Simulation summary

formula	space group	system	theory	theoretical band gap [eV]	expt.
ordered LiTa₀.₅Nb₀.₅O₃	Fm3̄m, #225	-	GW (G₀W₀@PBE)	2.90	-
In₃P₂As	P3m1, #156	-1.5% biaxial strain in the (0001) plane	HSE06@PBE	1.09	-
PtPdTe₄	P2₁/c, #14	+2.4% uniaxial strain along [001], other dimensions held	r²SCAN	0.00	-
Si₂CO₆	C2, #5	+2.4% uniaxial strain along [010]	GW (G₀W₀@PBE)	9.30	-
bismuth oxyselenide	I4/mmm, #139	-	HSE	0.99	-
ZrVSiGe	Pmm2	+2.4% biaxial strain in the (001) plane, other dimensions held	rSCAN	0.00	-
Mg2SiO4	I4/mmm	-	DFT-LDA	3.56	Mg2SiO4 (forsterite, Pnma): optical gap = 7.5 eV (single crystal, onset of absorption, possibly excitonic, band gap may be higher, optical transmission)
Cs₂CuO₂	I4/mmm, #139	-	GGA-PBE	0.00	-
Li2TaNbS6	R3	-	HSE06@PBE	2.10	-
rutile titanium(IV) oxide	P4₂/mnm, #136	+2.4% biaxial strain in the (100) plane	r2SCAN0	4.36	unstrained TiO2 (rutile, P42/mnm): band gap = 3.0 eV
W₂MoSi₆	C2/m, #12	-	LAK	0.00	-
h-BN	P63/mmc	+1.2% uniaxial strain along [11-20]	B3LYP	5.15	unstrained BN (h-BN, P63/mmc): band gap = 5.9 eV (approximate)